Computed values

calcium aluminum bismuth oxide (Ca2AlBiO6) (R3) by hybrid DFT (HSE06) → calculated smallest direct gap 3.087 eV, median energy of the optical transitions 8.836 eV
V3Nb3Ge2Si (P-62m), spin-unpolarized by DFT (r2SCAN) → lattice constant a 6.794 Å, lattice constant c 3.395 Å, density 7.400 g/cm³, mean distance to the nearest neighbour 2.541 Å
CoNiInSb (Pmma), +3% biaxial strain in the (100) plane by hybrid DFT (HSE06) (remark: doubtful: the cells may be in different spin or electronic states, so their differences needn't come from the stated change) → density of states within about 0.2 eV of the Fermi level 0.343 states/eV per atom, spin polarisation near the Fermi level 1.24 %, largest spin moment on one atom 1.601 μB
Ag2MgSiS4 (Pmn21) by PET-OMAD-S (machine-learned potential) → shear modulus (Hill average) 16.57 GPa, Young's modulus (Hill average) 45.56 GPa, Poisson's ratio (Hill average) 0.375, longitudinal speed of sound in a polycrystal 4.600 km/s, transverse speed of sound in a polycrystal 2.058 km/s, elastic Debye temperature 250.4 K
stannite copper cadmium germanium selenide (I-42m), biaxial ε∥ = +1%, (001) plane by PET-OMat-S (machine-learned potential) → volume 24.0 Å³ per atom
Ru-Ni compound Ru3Ni2 (R-3m) by SCAN+rVV10 → net moment 0.28 μB per atom
Ba2Pt4GeSb3 (P-4m2) by LAK (remark: doubtful) → density of states within about 0.2 eV of the Fermi level 0.513 states/eV per atom
zirconium gallium silicide (Zr6GaSi) (P-6m2) by DFT (PBEsol) → density of states within about 0.2 eV of the Fermi level 0.636 states/eV per atom
K2PdS2 (Cmc21) by OFR2 → energy relative to the Immm structure 19.64 meV/atom
EuMg2La (Fm-3m) by PET-OMat-S (machine-learned potential) → bulk modulus 27 GPa
silver germanide (Ag8Ge) (I4/mmm) by DFT (PBEsol) → volume 16.7 Å³ per atom
Ti-Co-Pt compound Ti6CoPt (I4/mmm) by AM05 (remark: doubtful: it includes the strain energy of another functional's geometry) → energy of formation -0.34 eV per atom